DFT results

Mo–CH2CCH2 bond cleavage in adsorbed Mo(CH2CCH2), giving Mo* + CH2CCH2*, on Mo(321) by r2SCAN+rVV10//rev-vdW-DF2 (remark: this method puts whole depositions too far uphill) → energy change of the surface reaction, each species adsorbed on its own 0.01 eV
F-terminated m-HfO2(-111) (18.3 F nm⁻²), ligand transfer F* + HCl → Cl* + HF, which hands Cl to a top Hf atom (originally bonded to 5 F and 3 O), 1.31 nm² surface cell by rev-vdW-DF2//r2SCAN+rVV10 (remark: not checked against measurements; the ligand ends on another atom; the starting site has a lower form; the surface is metastable, as it has a lower form) → ΔE (separated reactants → separated products) 0.45 eV